1. MgPt2Zn2Ga2 (R-3m), (11-20) surface, 6.5 Å film: HSE06 DOS within ~0.2 eV of E_F 0.339 states/eV per atom
2. YInBi2, (110) film, about 9 Å thick, with Sc for the outermost Y: MS0 (remark: doubtful) DOS within ~0.2 eV of E_F 0.534 states/eV per atom
3. MnP-type IrSi (Pnma, #62): rVV10 DOS within ~0.2 eV of E_F 0.445 states/eV per atom
4. Cr5NiS8(100) surface (P-1, #2), 10.1 Å film: vdW-DF-cx (remark: not the ground state) DOS within ~0.2 eV of E_F 0.655 states/eV per atom, electron spin polarization in an energy window around E_F 11.90 %, largest local magnetic moment (spin contribution) 2.286 μ_B
5. InMgZn(11-20) surface (P-6m2, #187), 6.9 Å film: HSE06 (remark: doubtful) DOS within ~0.2 eV of E_F 0.401 states/eV per atom
6. NbTi2(001) surface (I4/mmm, #139), 17.5 Å film: LDA DOS within ~0.2 eV of E_F 1.746 states/eV per atom
7. AgNiPt2(11-20) surface (R-3m, #166), 4.1 Å film: r2SCAN DOS within ~0.2 eV of E_F 0.596 states/eV per atom, electron spin polarization in an energy window around E_F -44.46 %, largest local magnetic moment (spin contribution) 1.111 μ_B
8. TaCo4Al5 (P4/mmm), (101) surface, 11.1 Å film: LDA DOS within ~0.2 eV of E_F 0.666 states/eV per atom
9. Co3Pt5(110) surface (P4/mmm, #123), 9.5 Å film: r2SCAN DOS within ~0.2 eV of E_F 0.787 states/eV per atom, electron spin polarization in an energy window around E_F -56.92 %, largest local magnetic moment (spin contribution) 2.273 μ_B
10. Cu3Ge(111) surface (Pm-3m, #221), 14.8 Å film: HSE06 DOS within ~0.2 eV of E_F 0.246 states/eV per atom
11. LaCuAuGe2 (I-4m2), (100) surface, 10.7 Å film: PBEsol DOS within ~0.2 eV of E_F 0.418 states/eV per atom
12. Pt2RuSc3, (10-10)-oriented film, about 12 Å thick ({211} on the underlying cubic axes), with Cu for the outermost Pt: vdW-DF-C09 (remark: doubtful) DOS within ~0.2 eV of E_F 0.542 states/eV per atom
13. NaCl-type AsIn(110) surface, 16.0 Å film: v2-sregTM DOS within ~0.2 eV of E_F 0.551 states/eV per atom
14. MgSrZn(11-20) surface (P-6m2, #187), 12.0 Å film: HSE06 (remark: doubtful) DOS within ~0.2 eV of E_F 0.567 states/eV per atom
15. ordered Ta0.8Nb0.2C(001) surface (I4/m, #87), 8.9 Å film: r2SCAN (remark: doubtful) DOS within ~0.2 eV of E_F 0.265 states/eV per atom
16. Co2Pt (I4/mmm, #139): LDA DOS within ~0.2 eV of E_F 0.979 states/eV per atom, average band velocity magnitude at E_F 3.594 10⁵ m/s, electron spin polarization in an energy window around E_F -46.49 %, largest local magnetic moment (spin contribution) 1.659 μ_B
17. PdFeTe2 (P-3m1), (11-20) surface, 8.0 Å film: LDA DOS within ~0.2 eV of E_F 1.435 states/eV per atom, electron spin polarization in an energy window around E_F -12.28 %, largest local magnetic moment (spin contribution) 2.735 μ_B
18. FeCo2Pt5Ni2 (P2/m), (110) surface, 4.6 Å film: PBEsol DOS within ~0.2 eV of E_F 1.245 states/eV per atom, electron spin polarization in an energy window around E_F -50.15 %, largest local magnetic moment (spin contribution) 3.162 μ_B
19. CaGa2Ni(001) surface (Cmcm, #63), 13.8 Å film: r2SCAN DOS within ~0.2 eV of E_F 0.516 states/eV per atom
20. Ca3GeIn3Pd2 (P-62m, #189): vdW-DF-cx (remark: doubtful) DOS within ~0.2 eV of E_F 0.382 states/eV per atom
21. AlFe2(110) surface (I41/amd, #141), 3.8 Å film: HISS DOS within ~0.2 eV of E_F 0.253 states/eV per atom, largest local magnetic moment (spin contribution) 3.192 μ_B
22. rutile-type O2Ru(110) surface, 6.3 Å film: HSEsol DOS within ~0.2 eV of E_F 0.492 states/eV per atom
23. Co3MoSi5(11-20) surface (P3m1, #156), 3.8 Å film: PBEsol DOS within ~0.2 eV of E_F 0.634 states/eV per atom
24. Y2Ge3 (Immm), (001) surface, 12.5 Å film: optB88-vdW DOS within ~0.2 eV of E_F 0.563 states/eV per atom
25. MgNiSn2 (Cmmm), (100) surface, 11.5 Å film: r2SCAN DOS within ~0.2 eV of E_F 0.499 states/eV per atom
26. CuHfSi4Zr(001) surface (Cmcm, #63), 7.3 Å film: r2SCAN DOS within ~0.2 eV of E_F 0.389 states/eV per atom
27. Al4Ta2Zr(101) surface (I4/mmm, #139), 8.4 Å film: LDA DOS within ~0.2 eV of E_F 0.740 states/eV per atom
28. Ni3Sb2Sn2 (Cm, #8): PBEsol DOS within ~0.2 eV of E_F 0.417 states/eV per atom, Hill-averaged shear modulus G_H 50.49 GPa, E_VRH 131.8 GPa, Hill-averaged Poisson ratio 0.305, aggregate compressional wave velocity V_P 4.530 km s⁻¹, shear sound speed (polycrystalline) 2.400 km s⁻¹
29. AsNV3(110) surface (Cmcm, #63), 8.8 Å film: r2SCAN DOS within ~0.2 eV of E_F 0.777 states/eV per atom
30. CaLa2Pd(001) surface (Pnma, #62), 9.6 Å film: r2SCAN+rVV10+SOC DOS within ~0.2 eV of E_F 1.273 states/eV per atom
31. AlCoNbNi(110) surface (F-43m, #216), 8.3 Å film: r2SCAN DOS within ~0.2 eV of E_F 0.572 states/eV per atom, electron spin polarization in an energy window around E_F 2.24 %, largest local magnetic moment (spin contribution) 1.425 μ_B
32. MnNiS4 (C2/m, #12), nanosheet, 1 layer: rVV10 DOS within ~0.2 eV of E_F 0.287 states/eV per atom, largest local magnetic moment (spin contribution) 2.724 μ_B